Simulation summary

zinc-blende GaAs (F-43m), N on As's site next to Si on As's site, charge -1, Cs symmetry
functional: RPBE at r2SCAN's lattice
mean distance from N to 4 Ga neighbours (for the defect's N, 64-site cell, one k-point): 2.083 Å
mean distance from Si to 4 Ga neighbours (for the defect's Si, 64-site cell, one k-point): 2.387 Å

HCHO* → CH2* + O* on Mo(110) precovered with 1.8 CH2CHCHCH2/nm², A = 1.12 nm²
functional: harmonic transition-state theory on optB88-vdW//rev-vdW-DF2
remark: the same calculation in rev-vdW-DF2 missed its lab check on clean surfaces' barriers; the layer has a lower arrangement that the search missed
log10 of the forward rate constant in s⁻¹ (200 °C): 8.6
log10 of the forward rate constant in s⁻¹ (300 °C): 9.5
log10 of the forward rate constant in s⁻¹ (400 °C): 10.1
log10 of the backward rate constant in s⁻¹ (300 °C, per site at unit coverages): -5.2

bond-breaking step (CH3)3CNH2* → CH3C(CH2)(CH3)NH2* + H* on chlorine-precovered rhodium (111), 6.0 Cl nm⁻², A = 1.01 nm²
functional: optB88-vdW//rev-vdW-DF2
remark: the same calculation in rev-vdW-DF2 missed its lab check on clean surfaces' barriers; the barrier may be too high, as the path starts above the reactants' lowest state; any barrier to entering the layer is left out
energy of the transition state relative to the gas-phase reactant: -0.51 eV

amorphous phase of In-Ga-Zn-O with 2:1:1 cation stoichiometry, O atom (bonded to 1 In, 1 Ga and 2 Zn; 2.85 Å from the defect) at an O vacancy with one H 2.6 Å away (charge -1; as H on metal; the missing O was bonded to 2 In and 2 Zn; the metals nearest to the vacant site are Zn at 1.6 Å, In at 1.9 Å, In at 2.1 Å, Zn at 2.5 Å and Zn at 3.5 Å)
functional: LAK on r2SCAN geometries
remark: such values missed their lab check; a learned potential made the glass; metals trap two of the electrons, and in HSE06 such forms are almost never as stable as charge +1
quadrupole coupling C_Q of ¹⁷O: 2.77 MHz

aqueous Si-Br bond hydrolysis in the halogen-etched Si model cluster Si(SiH3)3-Br, in neat water with 2 additional explicit waters, associative route
functional: PBE0-D3(BJ)/SMD//B3LYP-D4
remark: this method missed its lab check; the change with temperature is unreliable; rough, as its top isn't a saddle
log10 of the Eyring rate per bond in s⁻¹ (80 °C, in pure water): 7.7
log10 of the Eyring rate per bond in s⁻¹ (160 °C, in pure water): 7.3

an N dangling bond (backed by two Si) near the interface of Si3N4 on Si(001), 3.0 Å into the amorphous Si3N4 from interface 1, total charge 0, reaction: N-H + H′2 → N-H′ + HH′
functional: r2SCAN + transition-state theory with a kT/h prefactor
remark: one path at one site in one model; the products have a lower arrangement; not checked against measurements
log10 of the zero-point-corrected reverse rate per second (at 125 °C): -6.8
log10 of the zero-point-corrected reverse rate per second (at 400 °C): 1.5

gas-phase abstraction channel Ni(tmeda)Cl2 + F → Ni(CH3N(CH3)CH2CHN(CH3)CH3)Cl2 + HF, tmeda: tetramethylethylenediamine
functional: ωB97X-D3(BJ)
remark: spin-contaminated
Hirshfeld charge on the Ni in the first product: 0.19 e

polar o-phase (Pca21) ZrO2 (001) film with 6 layers of metal ions and vacuum on both sides, polar c axis, 1 × 2 in-plane cell, 2 OH⁻/H⁺ pairs (OH⁻ added to the positive face, H⁺ to the negative face), Nb_Zr and N_O co-doping at 1 and 1 per 53 Å² cell, dopants in the middle layers
functional: one-shot HSE06 on r2SCAN+rVV10 orbitals and geometries
remark: not checked against measurements
solution energy (taking up monoclinic NbON and giving off monoclinic ZrO2): 0.526 eV per Nb

a-InZnO (In:Zn = 2:1), O atom (bonded to 3 In; 2.58 Å from the defect) at an O vacancy with one H 3.1 Å away (charge -1; as H on metal; the missing O was bonded to 3 In; the metals nearest to the vacant site are In at 1.5 Å, In at 2.1 Å, In at 2.4 Å, Zn at 2.4 Å and In at 3.6 Å)
functional: r2SCAN meta-GGA
remark: such values missed their lab check; a learned potential made the glass; it may ionize in a larger cell; metals trap two of the electrons, and in HSE06 such forms are almost never as stable as charge +1; includes a lasting rearrangement of the glass
quadrupole coupling C_Q of ¹⁷O: 4.63 MHz
field-gradient asymmetry η: 0.20

first TS of the aqueous GaCl2(H2O)-NHGa(OH)2(H2O) + HCl reaction (Ga-N bond breaking, cluster model of GaN), 3 further explicit waters, etchant at 1 mol/L, its parts already together, a path on which the metal first binds the new group; at this point: Ga-Cl forms
functional: B3LYP-D4/C-PCM
Ga-N distance (bond to the leaving group): 1.962 Å
magnitude of the imaginary frequency: 89 cm-1
Ga-Cl distance (forming bond): 2.829 Å
angle between the forming bond and the bond to the leaving group: 82 degrees

O vacancy with added NH near the a-SiO2/a-InGaZnO4 interface, 1.3 angstroms inside the InGaZnO4 (amorphous) from interface 1
functional: HSE06 hybrid DFT
remark: one site in one model; the passivant doesn't stay bonded at the defect; the defect moves or rebonds away from this site
net spin moment (charge state +6): 0.00 μB

interstitial Sn in amorphous Ta2N, starting positions at the largest voids, after relaxation, mean over sites
functional: r2SCAN meta-GGA
remark: this method missed its lab check; a learned potential made the glass; single hops understate the barrier to diffusion
barrier of the easiest single hop: 2.13 eV

Ga dangling bond back-bonded to three N atoms near the interface of SiO2 on the polar faces of Al0.25Ga0.75N, 0.6 Å into the Al0.25Ga0.75N from interface 1, the metal face, (0001), of Al0.25Ga0.75N against SiO2, total charge 0, reaction: Ga-F + H2O → Ga-OH + HF
functional: HSE06 + transition-state theory with a kT/h prefactor
remark: one path at one site in one model; more than one step, with one saddle converged; not checked against measurements
log10 of the zero-point-corrected forward rate per second (at 125 °C): -1.9
log10 of the zero-point-corrected forward rate per second (at 400 °C): 4.4

GaAlAs2 in the P-4m2 structure with 6.25% substitution of Ga by Si (6.8×10²⁰ cm⁻³), atomically ordered alloy, neutral dopants on a regular lattice, r2SCAN cell of the dopant-free crystal, SOC off
functional: LAK on r2SCAN geometries
remark: not checked against measurements
shift of the valence band edge on doping (aligned at the host's cores): -0.053 eV
spectral weight kept by the valence band edge: 99 %
share of the valence band edge on Si: 0.4 %
shift of the conduction band edge on doping (aligned at the host's cores): -0.120 eV
spectral weight kept by the conduction band edge: 94 %
share of the conduction band edge on Si: 5.5 %

a-InGaO (In:Ga = 1:5), Ga atom (bonded to 5 O; 3.24 Å from the defect) at interstitial H (charge -1; as H on metal; nearest metals Ga at 1.7 Å, Ga at 1.8 Å, Ga at 2.7 Å, Ga at 3.2 Å and Ga at 3.2 Å)
functional: r2SCAN meta-GGA
remark: such values missed their lab check; a learned potential made the glass; usually not the lowest form at this charge
quadrupole coupling C_Q of ⁷¹Ga: 18.2 MHz
field-gradient asymmetry η: 0.20

the reaction NH3* + Cl* → NH2* + HCl* on Si/Ti-terminated C54-TiSi2(131) (axes a < b < c)
functional: harmonic transition-state theory on r2SCAN+rVV10//rev-vdW-DF2
remark: the same calculation in rev-vdW-DF2 missed its lab check on barriers; freeing the products takes more than this barrier; a reactant or product has no intact minimum
log10 of the forward rate constant in s⁻¹ (200 °C, per site at unit coverages): -11.7
log10 of the forward rate constant in s⁻¹ (300 °C, per site at unit coverages): -7.6
log10 of the forward rate constant in s⁻¹ (400 °C, per site at unit coverages): -4.7

antipolar orthorhombic (Pbca) HfO2 with Lu on 6.25% of the cation sites and compensating vacancies on 1.56% of the O sites, clamped to the polar phase's (001) plane at 0% biaxial strain, in its own lowest orientation, one quasi-random Hf30Lu2O63 cell
functional: r2SCAN meta-GGA
remark: not checked against measurements
calculated band gap (counting any defect levels): 4.0 eV

β-silicon nitride, Pd_Si, charge -1, spin 3/2, about Cs symmetry, nucleus: N with 2 Si at 1.68 Å and 1 Pd at 2.03 Å, 2.03 Å from the atom with the most spin
functional: HSE06 hybrid DFT
remark: the ground state is unsure
principal ¹⁴N hyperfine value (smallest in size): 14.9 MHz
principal ¹⁴N hyperfine value (middle in size): 18.0 MHz
principal ¹⁴N hyperfine value (largest in size): 24.3 MHz
core-polarization part of the isotropic ¹⁴N hyperfine coupling: -3.93 MHz

monoclinic hafnia, Sc_Hf-Cu_i associate, charge +1, spin 1/2, about C1 symmetry, nucleus: O with 1 Cu at 1.90 Å, 2 Hf at 2.10 to 2.17 Å and 1 Sc at 2.22 Å, 1.9 Å from the atom with the most spin
functional: HSE06 hybrid DFT
net p spin on the atom (in its PAW sphere): 0.077 electrons

diamond cubic Si (Fd-3m), Au on Si's site next to interstitial Li, charge 0, spin 1, about C3v symmetry, nucleus: Si with 3 Si at 2.35 to 2.36 Å, 1 Au at 2.45 Å and 1 Li at 2.70 Å, 2.45 Å from the atom with the most spin, mean of 3 alike
functional: HSE06 hybrid DFT
remark: the ground state is unsure; the isotropic part lacks core polarization
principal ²⁹Si hyperfine value (smallest in size): -40.9 MHz
principal ²⁹Si hyperfine value (middle in size): -41.3 MHz
principal ²⁹Si hyperfine value (largest in size): -85.1 MHz

rutile tin dioxide, Ca_Sn, charge 0, spin 1, about C2v symmetry, nucleus: Sn with 6 O at 2.00 to 2.09 Å, 3.67 Å from the atom with the most spin, mean of 4 alike
functional: DD-PBE0 on HSE06 geometries
net spin on the atom (in its Voronoi cell): 0.000 electrons

cluster of 2 Pt atoms on a single layer of 1T-PtSe2, most favorable stacked or standing-up configuration
functional: r2SCAN+rVV10
shortest Pt-Pt distance within the cluster: 2.35 Å
shortest distance to a surface Se atom: 2.55 Å
net Bader charge on the cluster: -0.13 e
net Hirshfeld spin moment on the cluster: 1.6 μB
adhesion energy against the free cluster frozen in this shape (positive if bound): 2.28 eV

gaseous SiCl3(hfac)⁺, doublet, cation of: trichloro(hexafluoroacetylacetonato)silane
functional: ωB97X-D3(BJ)
zero-point energy: 2.041 eV

amorphous phase of In-Ga-Zn-O with 1:4:1 cation stoichiometry, Ga atom (with a share of the trapped electrons; neighbours O at 1.85, 1.87 and 1.96 Å; nearest metal Ga at 2.42 Å; 1.59 Å from the defect) at an O vacancy holding one H (charge -1; as H on metal; the missing O was bonded to 3 Ga; nearest metals Ga at 1.6 Å, Ga at 1.7 Å, Ga at 2.1 Å, Ga at 3.4 Å and Ga at 3.5 Å)
functional: HSE06 ΔSCF on r2SCAN geometries
remark: not checked against measurements; a learned potential made the glass; metals trap two of the electrons, and in HSE06 such forms are almost never as stable as charge +1; without the cell's charged background, about 0.2 eV higher per unit of positive charge
core-level Ga 2p binding-energy shift (relative to its element's mean in the defect-free film): -0.82 eV